DFT results

1. Ga2AlAs2Sb (Imm2), neutral Ga vacancy defect (next to 4 As), 30-atom cell, from the pure elements: DFT-LDA (remark: doubtful) defect formation energy 3.2 eV
2. SnGeSi14 (P-42m), neutral Li at an interstitial site, 32-atom cell, from the pure elements: DFT (PBEsol) defect formation energy 0.0 eV
3. InGa4AlN6 (P3m1), neutral Li at an interstitial site, 36-atom cell, from the pure elements: PBE+D3 (remark: doubtful: it includes the strain energy of another functional's geometry) defect formation energy 0.7 eV
4. InGaAl2O6 (R3), neutral Ga-on-In antisite, 40-atom cell, from the pure elements: DFT (PBE) defect formation energy -0.8 eV
5. TlBiS2 (R-3m), neutral S vacancy defect, 28-atom cell, from the pure elements: SCAN (remark: doubtful: it includes the strain energy of another functional's geometry) defect formation energy 1.7 eV
6. Bi3Te2S (P-3m1), neutral S on the Bi site (next to 3 S), 36-atom cell, from the pure elements: optB88-vdW (remark: doubtful: it includes the strain energy of another functional's geometry) defect formation energy 1.5 eV
7. W3MoSi8 (Immm), neutral Si vacancy defect (site 2 of 3), 36-atom cell, from the pure elements: PET-OMAD-S (machine-learned potential) defect formation energy 2.2 eV
8. Ti2Pt2GeSi (R3m), neutral Ti vacancy defect (site 1 of 2), 24-atom cell, from the pure elements: SevenNet-0 (machine-learned potential) defect formation energy 2.0 eV
9. GaTe, neutral Te vacancy defect in a sheet, 36-atom cell, Ga-rich: PET-OMat-S (machine-learned potential) defect formation energy 1.7 eV
10. Al3As2Sb (I-4m2), neutral Al interstitial, 30-atom cell, from the pure elements: PET-OMAD-S (machine-learned potential) defect formation energy 1.7 eV
11. InGaO3 (Cm), neutral Cu at an interstitial site, 30-atom cell, from the pure elements: PBE+D3(BJ) (remark: doubtful: it includes the strain energy of another functional's geometry) defect formation energy 2.7 eV
12. Mg3ICl5 (P31m), neutral Cu at an interstitial site, 27-atom cell, from the pure elements: r2SCAN+rVV10 (remark: doubtful: it includes the strain energy of another functional's geometry) defect formation energy 3.8 eV
13. CdHg3SeTe3 (Pmm2), neutral Hg-on-Cd antisite, 32-atom cell, from the pure elements: vdW-DF-cx (remark: doubtful: it includes the strain energy of another functional's geometry) defect formation energy 0.3 eV
14. Na2Li4InSb (R-3m), neutral Na vacancy, 32-atom cell, from the pure elements: PET-MAD-S 1.6 (machine-learned potential) defect formation energy 0.6 eV
15. Cs2AgYF6 (Fm-3m), neutral Y vacancy, 40-atom cell, from the pure elements: PW91 (remark: doubtful: it includes the strain energy of another functional's geometry) defect formation energy 11.3 eV
16. Ge11Si (P1), neutral Li at an interstitial site, 36-atom cell, Si-rich: DFT (PBE) (remark: doubtful: it includes the strain energy of another functional's geometry) defect formation energy 0.3 eV
17. PbSi5C6 (P3m1), neutral Si on the C site (site 1 of 6), 36-atom cell, from the pure elements: r2SCAN meta-GGA (remark: doubtful: it includes the strain energy of another functional's geometry) defect formation energy 3.4 eV
18. TaVN2 (P-6m2), neutral Ta vacancy defect, 36-atom cell, from the pure elements: DFT (PBEsol) defect formation energy 3.5 eV
19. FeB-type TiSi (Pnma), neutral H interstitial, 32-atom cell, Si-rich: DFT (PBE) defect formation energy 0.2 eV
20. HfZrS4 (P-3m1), neutral Zr vacancy defect, 24-atom cell, from the pure elements: MACE-MPA-0+D3(BJ) (machine-learned potential) defect formation energy 9.3 eV
21. B-Ta2O5, neutral O vacancy defect (site 3 of 3), 28-atom cell, Ta-rich: DFT (PBEsol) defect formation energy 2.4 eV
22. MoSSe, neutral Se on the S site in a sheet, 36-atom cell, from the pure elements: MACE-MPA-0 (machine-learned potential) defect formation energy 0.3 eV
23. ZrNbN2 (P-3m1), neutral Zr vacancy defect, 32-atom cell, from the pure elements: DFT (PBE) defect formation energy 2.9 eV
24. beta-Ti3Au (Pm-3n), neutral Au vacancy, 32-atom cell, Au-rich: DFT (PBEsol) defect formation energy 4.5 eV
25. Mg2ZnO3 (P-3m1), neutral O vacancy defect (next to 6 Mg), 24-atom cell, from the pure elements: PBE+D3 (remark: doubtful: it includes the strain energy of another functional's geometry) defect formation energy 7.0 eV
26. Ga4AlP4As (Cm), neutral As-on-P antisite (site 1 of 4), 30-atom cell, from the pure elements: DFT-LDA (remark: doubtful: it includes the strain energy of another functional's geometry) defect formation energy 0.2 eV
27. AlB5N3P3 (Cm), neutral N on the P site (site 2 of 3), 36-atom cell, from the pure elements: SevenNet-l3i5+D3(BJ) (machine-learned potential) (remark: doubtful: it relaxed to a cell whose proportions differ from the given one's by over 8%) defect formation energy -1.2 eV
28. Al4Sb3P (P-43m), neutral Sb interstitial, 32-atom cell, from the pure elements: DFT (PBE) (remark: doubtful: it includes the strain energy of another functional's geometry) defect formation energy 3.5 eV
29. ScIn4GaN6 (C2/m), neutral N interstitial, 24-atom cell, from the pure elements: DFT (PBEsol) defect formation energy 2.3 eV
30. epsilon-HfH2 (I4/mmm), neutral H vacancy, 48-atom cell, H-rich: DFT (PBEsol) defect formation energy 0.8 eV
31. Ge2As2Te5 (P-3m1), neutral Te-on-Ge antisite, 36-atom cell, from the pure elements: rVV10 defect formation energy 1.0 eV
32. Zr2PdNiSn2 (R3m), neutral Pd on the Zr site (10-fold site), 24-atom cell, from the pure elements: MACE-MPA-0 (machine-learned potential) defect formation energy 2.2 eV